Computed values

## Ca2Co2Cu (Immm), spins 120° spiral
PBEsol results
average distance from each atom to its closest neighbor: 2.575 angstrom

## Sn5Te7 (P-3m1)
rev-vdW-DF2 results
calculated VBM–CBM gap: 0.00 eV

## Ni6HfGe4 (P-6m2)
vdW-DF-cx results
calculated VBM–CBM gap: 0.00 eV

## Zn2CdS3 (Cmc21)
RS-DDH results
calculated VBM–CBM gap: 3.12 eV

## VNi2Te6 (C2/m)
LDA results
magnetic moment: 0.20 μ_B/atom

## In4Al3P5As2 (R3m), ε_[11-20] = +3%, uniaxial
r2SCAN results
volume per atom: 24.4 Å^3/atom

## Hf2FeIn (P4/mmm)
r2SCAN results
volume per atom: 18.5 Å^3/atom

## SnGe3SSe3 (Cm)
PET-OMat-S (machine-learned potential) results
volume per atom: 24.4 Å^3/atom

## TiTa4Cr5 (P4/mmm)
r2SCAN-L results
E_f: 0.04 eV per atom

## LaHgGa (P63/mmc)
r2SCAN results
volume per atom: 25.6 Å^3/atom

## CsCoBr3 (P63/mmc)
r2SCAN results
maximum spin magnetic moment on a single atom: 2.585 μ_B

## Na4NiO4 (C2/m)
r2SCAN results
E_f: -1.33 eV per atom